Computed values

Ge3Si5 (Amm2) / HSE06@PBE / calculated band gap: 0.9 eV
Be<sub>3</sub>CdO<sub>4</sub> (I-42m), lattice fixed to that of Be<sub>3</sub>ZnO<sub>4</sub> / MACE-MPA-0 (machine-learned potential) / elastic stiffness constant C<sub>44</sub>: 110.0 GPa / ν (Hill average): 0.346 / speed of sound (longitudinal, polycrystalline): 8.287 km s⁻¹ / speed of sound (shear waves, polycrystal): 4.025 km s⁻¹ / Debye temperature from elastic constants: 668.4 K
CaCdAsI (Pmm2), +2% uniaxial strain along [001] / HSE06@PBE / calculated E<sub>g</sub> (direct): 2.020 eV
GeO<sub>4</sub>Ti (P-4m2) / B3LYP / calculated band gap: 4.0 eV
iron (Fm-3m) / GGA-PBE (remark: doubtful) / bulk modulus B: 285 GPa [measured: Fe (Im-3m): bulk modulus = 170 GPa (isothermal)]
Cs<sub>2</sub>O<sub>12</sub>SrV<sub>4</sub> (P4/mmm), [001] axis strained uniaxially by +1.5% / r²SCAN / m<sub>e</sub>*: 2.41 mₑ
ScGe2InTe5 (P3m1), at 4 GPa / rSCAN / calculated band gap: 0.0 eV
C<sub>4</sub>Ga<sub>3</sub>Ru (Immm) / MACE-MPA-0 (machine-learned potential) / average volume per atom: 11 Å3/atom